Simulation summary

[optB88-vdW//rev-vdW-DF2] reaction IrCp(CO)2* → Ir(cyclo[CCHCHCHCH])(CO)2* + H* on Al/Ir-terminated IrAl(110) (remark: this method puts whole depositions too far uphill): reaction energy at infinite separation of the adsorbed species = -0.22 eV
[r2SCAN+rVV10] amorphous Al2O3, reaction Al-O + H2O → Al-OH + H-O of one molecule with one Al-O bond, at one 1.95 Å bond picked as typical, with the attacked Al bonded to 5 O, and the leaving O to 3 Al at angles of 98° and 121° to the bond (remark: this method missed its lab check on reaction energies; a learned potential made the glass; other bonds change too; the search is unsure in glasses with a metal; includes a lasting rearrangement of the glass): product-state energy with the free molecule plus empty glass as the zero of energy (negative = more stable) = 0.82 eV
[RPBE//rev-vdW-DF2] the reaction CH3N(C)CH2CN(CH)CH3* → CH3N(C)CH2CNCH3* + CH* on Ni(111) (remark: not checked against measurements): reaction energy at infinite separation of the adsorbed species = -0.88 eV
[RPBE//r2SCAN+rVV10] otherwise H-covered Si(001)-2×1, with its top two layers of Ge, reaction Cl* + H* → HCl(g) (recombinative desorption) at the two atoms of one dimer (Ge-Cl and Ge-H), 2.36 nm² cell (remark: not checked against measurements): overall reaction energy, products separated = 1.42 eV, ΔE_r to the adsorbed product state, prior to desorption = 1.45 eV, E_des of the gaseous product = -0.03 eV
[optB88-vdW//rev-vdW-DF2] bond scission of adsorbed Ti(CH3)Cl that gives TiCl* and CH3* on the Al-terminated (110) surface of Al3Ti (remark: this method puts whole depositions too far uphill): reaction energy at infinite separation of the adsorbed species = 0.51 eV
[optB88-vdW//rev-vdW-DF2] loss of one H atom from adsorbed CH2CO to the W(110) surface, leaving CHCO* and H* (remark: not checked against measurements): reaction energy at infinite separation of the adsorbed species = -0.59 eV
[optB88-vdW//rev-vdW-DF2] the reaction BBr2* → BBr* + Br* on Mo(321) (remark: not checked against measurements): reaction energy at infinite separation of the adsorbed species = -1.94 eV
[rev-vdW-DF2] the reaction SiCl3CH3* → SiCl2CH3* + Cl* on Ir(111) (remark: not checked against measurements): reaction energy at infinite separation of the adsorbed species = -1.38 eV
[optB88-vdW//rev-vdW-DF2] reaction Co(CH2CHCH2)* → Co* + CH2CHCH2* on Si-terminated CoSi2(111) precovered with 16.1 Si per nm², 1.12 nm² cell (remark: this method puts whole depositions too far uphill): reaction energy at infinite separation of the adsorbed species = 0.34 eV
[rev-vdW-DF2] H2(ads) → 2 H(ads) on Ru(0001) covered with 9.8 CO nm⁻², 1.02 nm² cell (remark: not checked against measurements): reaction energy at infinite separation of the adsorbed species = -0.61 eV
[HSE06-D3(BJ)//r2SCAN+rVV10] fluorine-terminated Si(111) surface, reaction H(g) + F* → HF(g) (abstraction by a radical) at a surface Si atom, 1.15 nm² cell (remark: not checked against measurements): net reaction energy including product desorption, from separated reactants to separated products = -0.36 eV
[RPBE//rev-vdW-DF2] reaction CNH* → CN* + H* on Al/Ni-terminated NiAl(110) precovered with 6.4 CN per nm², 0.94 nm² cell (remark: not checked against measurements; the layer rearranges into a higher form than its reference, and a lower one may exist): reaction energy at infinite separation of the adsorbed species = 0.32 eV
[HSE06-D3(BJ)//r2SCAN+rVV10] amorphous SiO2 film surface with an areal OH density of 4.1/nm², reaction O-H* + Ru(cymene)(chd) → O-Ru(cymene)(chd·H)* (Ru(cymene)(chd) = (1,3-cyclohexadiene)(p-cymene)ruthenium) at a full inhibitor layer of acetic acid (bound by AcOH + OH* → C2H3O2* + H2O; 3.4 per nm²), 1.45 nm² cell (remark: not checked against measurements; a spectator ligand has slipped on or left its metal; one patch of a glass that a learned potential made; the slab has a lower form): ΔE, separated reactants → adsorbed products = 1.28 eV
[ωB97M-V//r2SCAN+rVV10] hydroxylated monoclinic ZrO2(-111), with 4.5 bridging OH per nm², carrying the product of O-H* + RuCp2 → O-Ru(C5H5)* + CpH, reaction Ru(C5H5)* + H2 → RuH(C5H5)* + H* (with that H on an atom that held the fragment), 1.33 nm² cell (remark: not checked against measurements; the precursor's own reaction is doubtful): ΔE, separated reactants → adsorbed products = -0.66 eV
[RPBE//rev-vdW-DF2] scission of chemisorbed Mo(C6H6) into adsorbed Mo and adsorbed C6H6 on tetragonal MoSi2(112) terminated by Si (remark: this method puts whole depositions too far uphill): reaction energy at infinite separation of the adsorbed species = 1.64 eV
[optB88-vdW//rev-vdW-DF2] SiCl* + H* → HCl* + Si* on the Si-terminated PtSi(011) surface (b < a < c) (remark: not checked against measurements): reaction energy at infinite separation of the adsorbed species = 1.71 eV